Simulation summary

MACE-MPA-0 (machine-learned potential) run on Mg2HgS2Te (space group Imm2) finished: cell volume per atom = 27.7 Å^3/atom
HSE06 run on TmCuGe (space group P63mc), under uniaxial strain of -1.2% in the [11-20] direction finished: calculated bandgap energy = 0.00 eV
PET-OMat-S (machine-learned potential) run on Ga4P3Bi (space group I-42m) finished: lowest zone-center optical phonon frequency (negative if imaginary) = 70.09 cm⁻¹
SevenNet-0 (machine-learned potential) run on Co7GeSi6 (space group P4/mmm) finished: cell volume per atom = 11.0 Å^3/atom